{"compound": "Pd at the Σ3 (111)[1-10] symmetric tilt grain boundary in bcc Mo", "system": "substituting on the most compressed Mo site, one solute atom per 0.69 nm²", "method": "DFT (r2SCAN)", "remark": "this method missed its lab check", "segregation energy relative to a substitutional site in bulk Mo (negative = favorable segregation) [eV]": -1.15}
{"compound": "amorphous mixed oxide of indium, gallium and zinc in the atomic proportions 5:1:3", "system": "O atom (bonded to 2 In and 2 Zn; 2.44 Å from the defect) at interstitial H (charge -1; as H on metal; nearest metals Zn at 1.7 Å, In at 1.7 Å, Zn at 2.5 Å, In at 3.1 Å and In at 3.3 Å)", "method": "DFT (r2SCAN)", "remark": "such values missed their lab check; a learned potential made the glass; usually not the lowest form at this charge", "nuclear quadrupole coupling constant C_Q of ¹⁷O [MHz]": 2.50, "asymmetry parameter η of the electric field gradient tensor": 0.39}
{"compound": "amorphous Si3N4 with surface densities of 4.3 NH2 and 4.3 NH per nm²", "system": "reaction N-H* + Ru(PhEt)(Et-chd) → N-Ru(Et-chd)(PhEt·H)* (Ru(PhEt)(Et-chd) = (1-ethyl-1,4-cyclohexadiene)(ethylbenzene)ruthenium) at a full inhibitor layer of butanal (bound by butanal → C4H8O*; 0.9 per nm²), supercell area of 1.16 nm²", "method": "HSE06-D3(BJ)//r2SCAN+rVV10", "remark": "not checked against measurements; its edge-sharing tetrahedra may be unusually reactive; one patch of a glass that a learned potential made; the slab has a lower form", "reaction energy from the separated reactants to the adsorbed products [eV]": 0.15}
{"compound": "wurtzite GaN", "space_group": "P63mc", "system": "vacancy on N's site, charge +3, no free-carrier scattering, 1e20 defects/cm³", "method": "PBEsol (partly with r2SCAN force constants) + T-matrix and Boltzmann transport", "remark": "the same calculation in r2SCAN missed its lab check on dopants that give free carriers; the defect's scattering is probably a little low; a lower structure may have been missed; this charge state may not be the stable one", "κ_lat perpendicular to c at 300 K [W/m-K]": 91.5, "c-axis lattice thermal conductivity κ_L at 300 K [W/m-K]": 87.7}
{"compound": "Si(111), with one H on each top Si atom, then modified (H replaced by F: 0.9 per nm²)", "system": "recoil ejection of SiF from the surface, kick along the outward normal to the group SiF as a whole, which has 3 Si-Si bonds to the surface and whose Si lies 1.63 Å below the highest atom, 1.15 nm² cell at 0 K", "method": "DFT (r2SCAN)", "remark": "Bader's method divides the host's own bonds unreliably", "Bader partial charge on the recoil silicon atom before it is kicked [e]": 0.65, "pre-recoil average Bader net charge of the silicon atoms bonded to it [e]": 0.02}
{"compound": "the gas-phase dissociation ZrF4(NMe3) → ZrF3(NMe3) + F", "method": "PBE0-D3(BJ)//ωB97X-D3(BJ)", "remark": "not checked against measurements", "bond dissociation energy at 0 K [eV]": 6.61}
{"compound": "(110) surface of tungsten carrying 3.5 Br per nm² on the terrace", "system": "etch step *WBr + *Br → WBr2(g) (the W is an adatom, and takes Br from the terrace), cell area 1.13 nm²", "method": "r2SCAN+rVV10", "remark": "not checked against measurements; a higher saddle may lie on the way; the open-shell product is less sure", "effective barrier including desorption, defined as the largest rise from any state to a later state [eV]": 7.04}
{"compound": "amorphous In-Zn oxide (In:Zn = 1:1)", "system": "Zn atom (bonded to 4 O at 1.86 to 2.05 Å), defect-free, quenched sample 1", "method": "HSE06 on r2SCAN geometries", "remark": "such values missed their lab check; a learned potential made the glass", "⁶⁷Zn NMR quadrupolar coupling parameter C_Q [MHz]": -19.1}
{"compound": "splitting of surface-bound SiCl into adsorbed chlorine and silicon atoms on Rh(211)", "method": "RPBE//rev-vdW-DF2", "remark": "not checked against measurements", "reaction energy E_rxn, non-interacting separate adsorbates [eV]": -0.28}
{"compound": "tetragonal barium titanate", "system": "substitutional arsenic on the titanium site (As_{Ti})", "method": "DFT (r2SCAN)", "remark": "the perfect host is probably unstable at 0 K", "nearest-neighbour As–O distance, charge state +1 [Å]": 1.77, "off-center displacement of As (charge state +1) [Å]": 0.03, "nearest-neighbour As–O distance, charge state -1 [Å]": 1.80, "off-center displacement of As (charge state -1) [Å]": 0.18}
{"compound": "Ni2Al3(0001) surface", "space_group": "No. 164", "system": "outer planes as cut: Al/Al/Ni/Al at depths of 0.0/1.4/2.5/3.2 Å, axes: 4.0 × 4.0 × 4.9 Å", "method": "RPBE//rev-vdW-DF2", "remark": "not checked against measurements", "work function Φ [eV]": 4.33}
{"compound": "amorphous mixed oxide of indium, gallium and zinc in the atomic proportions 2:1:3", "system": "Zn atom (neighbours O at 1.96, 1.97, 1.97 and 1.98 Å; nearest metal Zn at 2.72 Å), quenched, defect-free, sample ID 1", "method": "DFT (r2SCAN)", "remark": "not checked against measurements; a learned potential made the glass", "initial-state Zn 1s binding energy relative to the average for zinc in the defect-free film [eV]": 0.16}
{"compound": "β-ZrF4(100) slab", "system": "ligand transfer F* + CCl4 → Cl* + CFCl3, which hands Cl to a top Zr atom (originally bonded to 6 F), cell area 1.54 nm²", "method": "RPBE//r2SCAN+rVV10", "remark": "not checked against measurements", "adsorption energy before reaction (negative if bound) [eV]": 0.70, "overall reaction energy, separated reactants to separated products [eV]": 0.17, "reaction energy to the adsorbed products, referenced to the separated reactants, excluding desorption [eV]": 1.28, "reaction energy of the product desorption step [eV]": -1.11}
{"compound": "gas-phase reaction InH2(tBu) → InH + isobutane", "method": "ωB97M(2)//ωB97M-V", "remark": "not checked against measurements", "ΔH‡ (298 K), one step [kJ/mol]": 210.0}
{"compound": "amorphous HfO2 with 6.7×10¹⁴ OH/cm²", "system": "MoCl5 adsorbed on a full inhibitor layer of ethanol (bound by EtOH + OH* → C2H5O* + H2O; 5.9 per nm²), supercell area of 1.19 nm²", "method": "transition-state theory on HSE06-D3(BJ)//r2SCAN+rVV10", "remark": "not checked against measurements; its electronic state is in doubt; one patch of a glass that a learned potential made; with estimated vibrations", "activation energy for molecular desorption from the Arrhenius equation at 400 °C [eV]": 0.63, "lg(k_des/s⁻¹), molecular desorption, T = 250 °C": 10.5, "lg(k_des/s⁻¹), molecular desorption, T = 400 °C": 11.9, "lg(k_des/s⁻¹), molecular desorption, T = 550 °C": 12.7}
{"compound": "amorphous InGaZnO4 (cooled at 270 K/ps)", "system": "Zn atom (bonded to 4 O; 2.60 Å from the defect) at interstitial H (charge -1; as a hydroxyl; nearest metals Zn at 2.6 Å, In at 2.7 Å, In at 2.7 Å, In at 2.7 Å and In at 2.9 Å)", "method": "DFT (r2SCAN)", "remark": "such values missed their lab check; a learned potential made the glass; it may ionize in a larger cell; metals trap two of the electrons, and in HSE06 such forms are almost never as stable as charge +1", "⁶⁷Zn NMR quadrupolar coupling parameter C_Q [MHz]": 28.9, "asymmetry parameter η of the electric field gradient tensor": 0.38}